Calculated properties

Within r2SCAN+rVV10, an unbroken Si-O bond near the HfO2-on-Si(001) interface (0.4 Å into the Si from interface 1, the upper (001) face of Si against HfO2, total charge 0, reaction: Si-O + H2 → Si-H + H-O) (remark: one path at one site in one model; not checked against measurements) is found to have an energy of the initial state relative to the neutral site alone and H2 in the gas of 0.30 eV, an energy of the transition state relative to the neutral site alone and H2 in the gas of 2.43 eV and an energy of the final state relative to the neutral site alone and H2 in the gas of 2.32 eV.
Within r2SCAN+rVV10//rev-vdW-DF2, the reaction cyclo[CH(CH3)CH2N(CH3)2SiHO]* → cyclo[CH(CH3)CH2N(CH3)2SiO]* + H* on Ni(111) (remark: not checked against measurements) is found to have a reaction energy (each species adsorbed separately) of -0.26 eV.